First-principles data

We ran HSE06 on a defect pair of a N vacancy and a Ga vacancy (VN–VGa) in hexagonal GaN (charge +3, spin 3/2, about Cs symmetry, nucleus: Ga with 4 N at 1.93 to 1.94 Å, 1.94 Å from the atom with the most spin, mean of 2 alike, the lower in isotropic coupling's size of 2 such) (remark: a state with opposed spins is lower; the ground state is unsure; the isotropic part lacks core polarization) and found that its ⁶⁹Ga isotropic hyperfine coupling is -33.1 MHz and its anisotropic part (A∥ − a_iso)/2 of the ⁶⁹Ga hyperfine interaction is 1.24 MHz.
When Li on Zn's site next to Si on Ga's site in InGaZnO4 (space group P2/m) (Ga and Zn ordered in rows, charge +1, spin 1/2, about C1 symmetry, nucleus: Ga with 5 O at 1.87 to 2.08 Å, 1.92 Å from the atom with the most spin) is calculated with PBEsol on HSE06 geometries (remark: the isotropic part lacks core polarization), the ⁶⁹Ga isotropic hyperfine coupling is -70.1 MHz and the anisotropic part (A∥ − a_iso)/2 of the ⁶⁹Ga hyperfine interaction is -0.91 MHz.
When interstitial C in beta-Ga2O3 (space group C2/m) (charge +3, spin 1/2, about Cs symmetry, nucleus: Ga with 6 O at 1.87 to 2.16 Å, 2.56 Å from the atom with the most spin) is calculated with PBEsol on HSE06 geometries (remark: this charge is never the stable one; the isotropic part lacks core polarization), the ⁶⁹Ga isotropic hyperfine coupling is 208 MHz and the anisotropic part (A∥ − a_iso)/2 of the ⁶⁹Ga hyperfine interaction is 2.66 MHz.